V_O–Cl complex near the a-SiO₂/a-InGaZnO₄ interface, model 2, distance from interface 2 into the amorphous InGaZnO₄: 1.3 Å / HISS (remark: one site in one model; not checked against measurements) / binding energy (positive if bound) relative to a free Cl atom (Fermi level at the CBM of amorphous InGaZnO4): 3.15 eV
tetragonal (P42/nmc) Hf0.5Zr0.5O2, clamped to the polar phase's (101) plane at -1% biaxial strain, in its own lowest orientation, one quasi-random Hf16Zr16O64 cell / PBEsol (remark: the same calculation in r2SCAN+rVV10 missed its lab check) / mean static permittivity (at fixed strain): 52.7 / static permittivity normal to the film (at fixed strain, with its fourfold axis at about 45° to the film's normal): 48.8 / lowest principal static permittivity (at fixed strain): 18.7 / middle principal static permittivity (at fixed strain): 64.6 / highest principal static permittivity (at fixed strain): 74.7
amorphous InGaZnO4, Ga atom (neighbours O at 1.81, 1.84, 1.84 and 1.91 Å; nearest metal In at 2.93 Å; 2.99 Å from the defect) at interstitial H (charge 0; as H on metal; nearest metals Zn at 1.8 Å, Zn at 2.7 Å, Ga at 3.0 Å, Ga at 3.3 Å and Ga at 3.3 Å) / HSE06 on r²SCAN geometries (remark: a learned potential made the glass; this form is never the stable one in HSE06) / net s spin on the atom (in its PAW sphere): -0.001 electrons / net p spin on the atom (in its PAW sphere): -0.002 electrons / net d spin on the atom (in its PAW sphere): 0.000 electrons
Ta2AlC (space group P63/mmc), H migration by the interstitial mechanism / r²SCAN+rVV10 on rescaled r²SCAN geometries (remark: not checked against measurements) / migration barrier for diffusion in three dimensions (without zero-point energy): 2.61 eV / migration barrier for diffusion in three dimensions (with zero-point energy from r2SCAN): 2.71 eV